Computed values

Crystal & Symmetry & Theory & Remark & Result \\
\hline
SrSnO3 & R-3c & PBEsol & without LO-TO splitting & top zone-centre optical mode 733 cm⁻¹ \\
AlGa$_{4}$PN$_{3}$Sb & Cm & HSE06 & - & theoretical electronic band gap 0.00 eV \\